Simulation summary

We ran r2SCAN on r2SCAN+rVV10 geometries on a Mo atom (in C6MoO5; bonded to 6 C) of reacted Mo(CO)6 (split into C6MoO5 (on Al) and O (on Al)) on pristine Al(111) (coverage 0.91 per nm²) (remark: other products may be lower) and found that its ground-state Bader charge of Mo is 1.36 e, its Mo Bader charge (core-hole state, incl. hole charge) is 1.06 e and its ΔN_Bader of the adsorbate (core-hole state minus ground state, overestimates charge transfer) is 0.59.